Calculated properties

RPBE//rev-vdW-DF2 run on *H₂O → *OH + *H on Mo(110) predosed with oxygen to 8.0 atoms nm⁻², slab cell with a surface area of 1.12 nm² (remark: the barrier may be too high, as the path starts above the reactants' lowest state; any barrier to entering the layer is left out) finished: energy of the transition state relative to the gas-phase reactant = 0.64 eV
RPBE//rev-vdW-DF2 run on the reaction Ru(C2H5)Cp(CO)2* → Ru(C2H5)(CO)2* + (Cp)* on Ru(0001) precovered with 7.5 NH per nm², 1.59 nm² cell finished: energy of the transition state relative to the gas-phase reactant = 2.24 eV